Computed values

Formula & Symmetry & System & Functional & Remark & Static relative permittivity \\
\hline
wurtzite-derived Zn$_2$PN$_3$ & - & - & r²SCAN+D4 & - & 10.2 \\
NaRb$_2$TlF$_6$ & No. 148 & (0001) biaxial strain, ε = -2.25% & r2SCAN & - & 9.0 \\
Na2LaScSeS3 & Pm & - & r2SCAN & - & 17.2 \\
CsHO & No. 36 & - & r2SCAN & - & 11.7 \\
Ag$_3$SnF$_7$ & No. 8 & at 2 GPa & r2SCAN & - & 8.7 \\
Be$_2$ZnSe$_3$ & No. 9 & (001) biaxial strain, ε = +2.4% & r2SCAN & - & 8.6 \\
InAl$_5$P$_6$ & No. 146 & - & PBEsol & - & 11.1 \\
CdBe$_4$S$_2$Se$_3$ & No. 44 & uniaxial ε_[010] = +3%, ε$_⊥$ = 0 & r2SCAN & - & 8.9 \\
CsCl2 & I4/mmm & -1.5% uniaxial strain along [100] & PBEsol & - & 9.2 \\
KLa$_2$TaS$_4$O$_2$ & No. 2 & - & PBEsol & - & 27.6 \\
Li2ZnSnSe2Te2 & C2 & - & r2SCAN & doubtful & 9.3 \\
ZnIr$_2$Te$_4$ & No. 227 & - & PBEsol & doubtful & 19.0 \\
Lu$_4$S$_3$O$_4$ & No. 38 & - & r2SCAN & - & 18.1 \\
HfTiSnO6 & P312 & at 1.5 GPa & r2SCAN & - & 30.4 \\
Al$_2$Se$_3$ & No. 9 & (001) biaxial strain, ε = -1% & PBEsol & - & 10.0 \\
AlVO4 & Cmcm & - & PBEsol & - & 9.5 \\